First-principles data

Q: What does ωB97M-V//ωB97X-D3(BJ) give for the gas-phase abstraction pathway from MoI4 + H to MoI3 + HI (remark: this method missed its lab check on activation energies; a lower saddle may exist)?
A: The Δ‡H at 298 K (quartet path, vs. separated reactants) is -68.2 kJ mol⁻¹.

Q: What does r2SCAN-D4//PBE0-D3(BJ) give for the gas-phase reaction Hf(OtBu)4 + H2S → Hf(OtBu)3(SH) + tBuOH (remark: not checked against measurements; the saddle lies below the separated products; the barrier from the reactants' complex may be much higher)?
A: The HTS − ΣH(separated reactants) at 298 K, one step is -6.0 kJ mol⁻¹.

Q: What does ωB97M-V//ωB97X-D3(BJ) give for the gas-phase ligand exchange SiH3N(CH3)2 + BCl3 → SiH2ClN(CH3)2 + BHCl2 (remark: not checked against measurements)?
A: The activation enthalpy at 298 K relative to the separated reactants on the singlet surface is 39.5 kJ mol⁻¹.

Task: estimate the ωB97M-V//PBE0-D3(BJ) result for the gas-phase reaction ZnH(NiPr2) → Zn + HNiPr2 (remark: not checked against measurements; spin-contaminated).
Answer: Δ‡H at 298 K (one step) 269.2 kJ mol⁻¹, activation Gibbs energy ΔG‡ at 298 K and 1 bar for a single step 269 kJ mol⁻¹, activation Gibbs energy ΔG‡ at 500 K and 1 bar for a single step 269 kJ mol⁻¹ and activation Gibbs energy ΔG‡ at 700 K and 1 bar for a single step 269 kJ mol⁻¹

Task: estimate the PBE0-D3(BJ) result for the gas-phase reaction SnCl3(NEt2) → SnHCl3 + EtN=CHMe (remark: not checked against measurements).
Answer: Δ‡H at 298 K (one step) 213.7 kJ mol⁻¹ and entropy change from reactants to transition state at 298 K and 1 bar, one step -6 J/(mol K)

Q: What does PW6B95-D3(BJ)//ωB97X-D3(BJ) give for the gas-phase reaction RuO4 + Si(NH2)(OSiH3)3 → RuO3(NHSi(OSiH3)3)(OH) (second reactant: a molecular model of an amino group on oxide; surface modeled: silicon oxynitride) (remark: not checked against measurements; spin-contaminated; part of the path wasn't followed, so the barrier may be higher)?
A: The activation enthalpy at 298 K relative to the separated reactants on the singlet surface is 121.1 kJ mol⁻¹.

Task: estimate the PBE0-D3(BJ) result for the gas-phase reaction La(NEtMe)3 + NH3 → La(NH2)(NEtMe)2 + HNEtMe (remark: not checked against measurements; the saddle lies below the separated products; the reactants first form a complex; the barrier from the reactants' complex may be much higher).
Answer: HTS − ΣH(separated reactants) at 298 K, one step -44.8 kJ mol⁻¹ and entropy of activation at 298 K and 1 bar (elementary step, from separated reactants) -147 J/(mol K)

Task: estimate the PW6B95-D3(BJ)//ωB97X-D3(BJ) result for the gas-phase addition pathway from MoO2F2 + N2H4 to MoO(NH2NH)(OH)F2 (remark: not checked against measurements).
Answer: activation enthalpy at 298 K relative to the separated reactants on the singlet surface 51.7 kJ mol⁻¹